Simulation summary

At the DFT-HSE06 level, Cl substituting for O in Mg2VO4 [Fd-3m] (1 in 16) (remark: doubtful: it includes the strain energy of another functional's geometry) shows an energy of substitution of 2.63 eV.
At the HISS level, the (10-10) facet of SrNi2Ge [R-3m, No. 166] (d_slab = 9.4 Å) shows a computed bandgap of 0.00 eV.